First-principles data

Formula & Symmetry & Method & Mixing energy relative to Ti$_{3}$Pt$_{2}$NiGe$_{3}$ and Zr$_{3}$Pt$_{2}$NiGe$_{3}$ in the Imm2 structure [meV atom⁻¹] \\
\hline
ZrTi$_{2}$Pt$_{2}$NiGe$_{3}$ & Cm, monoclinic & hybrid DFT (HSE06) & 15.95 \\